OH-terminated amorphous HfO2 (6.7 OH nm⁻²), reaction [C7H8N]* + HfCl4 → Cl* + [C7H8N]HfCl3 at a full inhibitor layer of p-toluidine (bound by toluidine + OH* → C7H8N* + H2O; 4.2 per nm²), supercell area 1.19 nm², p_gas = 10 Pa by transition-state theory on r2SCAN+rVV10 (remark: not checked against measurements; an unconfirmed saddle; one patch of a glass that a learned potential made; with estimated vibrations) => Arrhenius parameter Ea for the rate constant from the adsorbed state at 250 °C 1.16 eV, log10 A (s⁻¹), reaction from the adsorbed state, 250 °C 11.1, log k (base 10, k in s⁻¹) for the surface reaction from the adsorbed state at 250 °C -0.1, log10 of the backward rate constant (s⁻¹) at 250 °C 3.3, log10 of the reaction probability per impingement at T = 250 °C -13.9
Ru(0001) (clean surface), reaction HfCp2Me2 → C12H15Hf* + H* (by C-H scission; HfCp2Me2 = bis(cyclopentadienyl)dimethylhafnium) at a full inhibitor layer of acetylacetone (enol) (bound by Hacac → C5H7O2* + ½ H2; 2.5 per nm²), less one molecule per cell,, supercell area 1.57 nm², p_gas = 10 Pa by transition-state theory on r2SCAN+rVV10 (remark: not checked against measurements; with estimated vibrations) => Arrhenius parameter Ea for the rate constant from the adsorbed state at 250 °C 0.72 eV, log10 A (s⁻¹), reaction from the adsorbed state, 250 °C 13.1, log k (base 10, k in s⁻¹) for the surface reaction from the adsorbed state at 250 °C 6.1, log10 of the backward rate constant (s⁻¹) at 250 °C 4.4, log10 of the reaction probability per impingement at T = 250 °C -1.2
bare TiN(100), reaction [C6H6N]* + AlHMe2 → Me* + [C6H6N]AlHMe* (AlHMe2 = hydridodimethylaluminium) at a full inhibitor layer of aniline (bound by aniline → C6H6N* + ½ H2; 4.5 per nm²), less one molecule per cell,, 1.78 nm² cell, gas at 10 Pa by transition-state theory on optB88-vdW//r2SCAN+rVV10 (remark: not checked against measurements; a lower path may exist; from a constrained structure, not a true saddle; its electronic state is in doubt; the top may be a constrained point on the way into the layer; the top of the way in, as none of the reaction's own was located; with estimated vibrations) => Arrhenius parameter Ea for the rate constant from the adsorbed state at 250 °C 1.65 eV, log k (base 10, k in s⁻¹) for the surface reaction from the adsorbed state at 250 °C 0.2, log10 of the site-normalized forward reaction rate in s⁻¹ at 250 °C, treating the reaction as irreversible 0.2
bare Cu(111), reaction Ru(tmm)(CO)3 → C7H5O3Ru* + H* (by C-H scission; Ru(tmm)(CO)3 = tricarbonyl(trimethylenemethane)ruthenium), 0.88 nm² cell, gas at 10 Pa by transition-state theory on rev-vdW-DF2//r2SCAN+rVV10 (remark: this method missed its lab check on sticking probabilities; a lower, reacted state exists) => Arrhenius parameter Ea for the rate constant from the adsorbed state at 250 °C 0.57 eV, log k (base 10, k in s⁻¹) for the surface reaction from the adsorbed state at 250 °C 8.4, log10 of the backward rate constant (s⁻¹) at 250 °C 9.4, log10 of the reaction probability per impingement at T = 250 °C -8.9